Calculations on a surface O atom (bonded to Ta, and to Zr of the adsorbate; accepting an H bond from O; 1.2 Å below the adsorbate-free surface's top heavy atom) beside the adsorbed product of the step O-H* + Zr(NMe2)4 → O-Zr(NMe2)3* + HNMe2 on Ta2O5 (amorphous, 4.7 surface OH per nm²) (coverage 0.79 per nm²) with r2SCAN+rVV10 (remark: one small patch, and a learned potential made the glass; the surface is metastable, as it has a lower form; the product may have lower forms) yield a bond length O-Ta of 1.93 Å, a bond length O-Zr (to the adsorbate) of 1.99 Å and a hydrogen-bond length from H to its acceptor (accepted from O) of 2.10 Å.